{"compound": "the gas-phase dissociative electron attachment e⁻ + MgCp(NEt2) → MgCp⁻ + NEt2", "method": "B2GP-PLYP-D3(BJ)//ωB97X-D3(BJ)", "remark": "not checked against measurements", "thermochemical threshold E_th(0 K) [eV]": 2.10}
{"compound": "gas-phase dissociative electron attachment e⁻ + ScCp2(SH) → ScCp2⁻ + SH", "method": "r2SCAN-D4//ωB97X-D3(BJ)", "remark": "not checked against measurements; a ground state's spin is unsure", "thermochemical threshold E_th(0 K) [eV]": 3.61}
{"compound": "gas-phase dissociative electron attachment e⁻ + TeCl(OSiMe3) → TeCl⁻ + OSiMe3", "method": "B2GP-PLYP-D3(BJ)//ωB97X-D3(BJ)", "remark": "not checked against measurements", "thermochemical threshold E_th(0 K) [eV]": 0.66}
{"compound": "gas-phase dissociative electron attachment e⁻ + InMe(NHtBu) → In(NHtBu)⁻ + CH3", "method": "CCSD(T)//ωB97X-D3(BJ)", "remark": "not checked against measurements", "thermochemical threshold E_th(0 K) [eV]": 0.65}
{"compound": "gas-phase dissociative electron attachment e⁻ + SeCl(NEt2) → SeCl + NEt2⁻", "method": "r2SCAN-D4//ωB97X-D3(BJ)", "remark": "not checked against measurements", "thermochemical threshold E_th(0 K) [eV]": 1.57}
{"compound": "gas-phase dissociative ionization e⁻ + GaMe3(py) → GaMe3 + pyridine⁺ + 2 e⁻", "system": "py: pyridine", "method": "r2SCAN-D4//ωB97X-D3(BJ)", "remark": "not checked against measurements", "thermochemical threshold E_th(0 K) [eV]": 9.63}
{"compound": "gas-phase dissociative electron attachment e⁻ + BMe2(CH2SiMe3) → BMe(CH2SiMe3)⁻ + CH3", "method": "ωB97M-V//ωB97X-D3(BJ)", "remark": "not checked against measurements", "thermochemical threshold E_th(0 K) [eV]": 4.34}
{"compound": "gas-phase dissociative electron attachment e⁻ + BMe3(thf) → BMe2(thf) + CH3⁻", "system": "thf: tetrahydrofuran", "method": "CCSD(T)//ωB97X-D3(BJ)", "remark": "not checked against measurements", "thermochemical threshold E_th(0 K) [eV]": 4.18}
{"compound": "gas-phase EI fragmentation WCl5(OH) + e⁻ → [WCl4(OH)]⁺ + Cl + 2e⁻", "method": "CCSD(T)//ωB97X-D3(BJ)", "remark": "not checked against measurements; some of this molecule's thresholds have a large triples correction", "thermochemical threshold E_th(0 K) [eV]": 10.44}
{"compound": "gas-phase dissociative ionization e⁻ + Mg(EtCp)(NH2) → Mg(NH2)⁺ + EtCp + 2 e⁻", "method": "r2SCAN-D4//ωB97X-D3(BJ)", "remark": "not checked against measurements", "thermochemical threshold E_th(0 K) [eV]": 10.49}
{"compound": "gas-phase dissociative ionization e⁻ + Te(NMe2) → Te + NMe2⁺ (rearranged) + 2 e⁻", "method": "r2SCAN-D4//ωB97X-D3(BJ)", "remark": "not checked against measurements", "thermochemical threshold E_th(0 K) [eV]": 7.78}
{"compound": "gas-phase dissociative ionization e⁻ + ScCl3(PMe3) → ScCl3 + PMe3⁺ + 2 e⁻", "method": "PBE0-D3(BJ)//ωB97X-D3(BJ)", "remark": "not checked against measurements", "thermochemical threshold E_th(0 K) [eV]": 9.23}
{"compound": "the gas-phase ion-pair formation e⁻ + Hf(allyl)(NMe2)3 → Hf(NMe2)3⁺ + allyl⁻ + e⁻", "method": "r2SCAN-D4//ωB97X-D3(BJ)", "remark": "not checked against measurements", "thermochemical threshold E_th(0 K) [eV]": 7.66}
{"compound": "the gas-phase dissociative ionization e⁻ + Se(OH)(OtBu) → Se(OtBu) + OH⁺ + 2 e⁻", "method": "PBE0-D3(BJ)//ωB97X-D3(BJ)", "remark": "not checked against measurements", "thermochemical threshold E_th(0 K) [eV]": 15.73}
{"compound": "gas-phase dissociative electron attachment e⁻ + Co(CO)2(NO)(OH2) → Co(CO)(NO)(OH2)⁻ (as loosely held pieces) + CO", "method": "CCSD(T)//ωB97X-D3(BJ)", "remark": "not checked against measurements; some of this molecule's thresholds have a large triples correction", "thermochemical threshold E_th(0 K) [eV]": 0.33}
{"compound": "gas-phase dissociative ionization e⁻ + SeCl(OtBu) → SeCl + OtBu⁺ (rearranged) + 2 e⁻", "method": "B2GP-PLYP-D3(BJ)//ωB97X-D3(BJ)", "remark": "not checked against measurements", "thermochemical threshold E_th(0 K) [eV]": 8.26}